PBEsol on HSE06 geometries run on rutile titanium(IV) oxide, cobalt-on-titanium substitution, charge +2, spin 3/2, about Cs symmetry, nucleus: Co with 6 O at 1.81 to 1.91 Å, part of the defect, 1.83 Å from the atom with the most spin (remark: transition-metal guests' couplings missed their lab check; a lower, rearranged state exists; the orbital term is left out, and may be large) finished: ⁵⁹Co Fermi contact coupling constant = -66.6 MHz, ⁵⁹Co dipolar hyperfine term A_dip (A∥ = A_iso + 2A_dip) = -19.9 MHz
r2SCAN on HSE06 geometries run on sapphire (aluminium oxide), calcium-on-aluminum substitution neighboring a zirconium-on-aluminum substitution, charge +2, spin 1, about C1 symmetry, nucleus: O with 4 Al at 1.87 to 2.19 Å and 1 O at 2.14 Å, with the most spin, mean of 2 alike (remark: in a test radical the isotropic part was over 25% off the all-electron value) finished: ¹⁷O Fermi contact term = -38.5 MHz, electron–nuclear dipolar coupling constant T for ¹⁷O (A∥ = A_iso + 2T) = -37.0 MHz
hybrid DFT (HSE06) run on zinc blende Si0.5Ge0.5, cadmium-on-silicon substitution, an ordered alloy, charge 0, spin 1, about C3v symmetry, nucleus: Si with 4 Ge at 2.37 to 2.41 Å, 4.79 Å from the atom with the most spin, mean of 3 alike (remark: the ground state is unsure; probably depends on the cell's size) finished: spin density integrated over the atom's Voronoi cell = 0.014 electrons, atomic s spin population ρs (PAW sphere) = 0.001 electrons, p-projected spin magnetization within the atom's PAW sphere = 0.007 electrons
HSE06 ΔSCF on r2SCAN geometries run on wurtzite AlN [P63mc], Ga on Al's site next to Mg on Al's site, charge -1, atom: Mg with 4 N at 2.01 to 2.05 Å, part of the defect (remark: such values missed their lab check, which had only other elements; the frozen core may make Mg's shifts 10 to 20% too large) finished: ΔEB(Mg 2p) relative to Mg_Al (q = -1) = -0.01 eV
rev-vdW-DF2 run on SiCl4 on Si-terminated Mo3Si(110) with 5.9 preadsorbed Si atoms per nm², 1.35 nm² surface supercell finished: intramolecular Cl–Si bond length of the adsorbed species = 2.04 Å
LAK on r2SCAN geometries run on amorphous indium gallium oxide with an atomic In:Ga ratio of 2:1, In atom (bonded to 5 O and 1 H; to 6 O without the defect; 2.00 Å from the defect) at an O vacancy with one H 2.6 Å away (charge -1; as H on metal; the missing O was bonded to 3 In and 1 Ga; the metals nearest to the vacant site are In at 1.7 Å, Ga at 2.2 Å, In at 2.2 Å, Ga at 2.5 Å and Ga at 3.5 Å) (remark: such values missed their lab check, which had only other elements; a learned potential made the glass; metals trap two of the electrons, and in HSE06 such forms are almost never as stable as charge +1) finished: ¹¹⁵In quadrupole coupling C_Q (eQV_zz/h) = 258 MHz
r2SCAN on HSE06 geometries run on ordered Hf0.5Zr0.5O2 [Pc, #7], tantalum-on-hafnium substitution, polar orthorhombic phase, Hf and Zr in alternate (001) planes, charge 0, spin 1/2, about C1 symmetry, nucleus: Zr with 7 O at 2.04 to 2.26 Å, 3.92 Å from the atom with the most spin (remark: not checked against measurements) finished: e²qQ/h (⁹¹Zr) = 17.2 MHz
DFT (r2SCAN) run on W diffusion along the Σ3 (110) twist grain boundary in bcc Mo (remark: this method missed its lab check) finished: segregation energy referenced to the solute's lowest-energy site in bulk Mo (negative values favor segregation) = 0.01 eV
DFT (r2SCAN) run on amorphous InGaZnO4 generated with a cooling rate of 3 K/ps, In atom (neighbours O at 2.05, 2.11, 2.16, 2.16 and 2.36 Å; nearest metal Ga at 3.03 Å), quenched, defect-free, sample ID 6 (remark: not checked against measurements; a learned potential made the glass) finished: initial-state In 1s core-level shift (CLS) from the mean In binding energy in the defect-free film = 0.34 eV
r2SCAN molecular dynamics run on monolayer hexagonal BN (h-BN), freestanding, one impact of a neutral 50 eV Ar atom, incident at 75° from the normal, on a line that passes 1.75 Å from N at the top and 1.78 Å from B at the top, slab at 0 K (remark: one trajectory, not a mean) finished: Ar projectile depth at deepest penetration (from the topmost host atom, positive downward) = -1.91 Å, closest-approach distance r_min of the projectile to any boron atom = 2.17 Å, closest-approach distance r_min of the projectile to any nitrogen atom = 2.09 Å, maximum B recoil energy in the slab = 0.42 eV, maximum N recoil energy in the slab = 1.31 eV
r2SCAN on HSE06 geometries run on diamond cubic elemental silicon [Fd-3m, #227], selenium at a substitutional site neighboring tellurium at a substitutional site, charge +1, spin 1/2, about C3v symmetry, nucleus: Si with 4 Si at 2.36 Å, 5.81 Å from the atom with the most spin, mean of 6 alike (remark: probably depends on the cell's size; sensitive to the k-mesh; the isotropic part lacks core polarization) finished: isotropic ²⁹Si hyperfine parameter A_iso = -16.1 MHz, axial spin-dipolar term b of the ²⁹Si A-tensor (A∥ = a_iso + 2b) = -0.47 MHz
PBEsol at r2SCAN's lattice run on hexagonal gallium mononitride, fluorine-on-nitrogen substitution neighboring a manganese-on-gallium substitution, charge state +1, Cs symmetry finished: average F–Ga bond length over 3 bonds to the defect F = 2.152 Å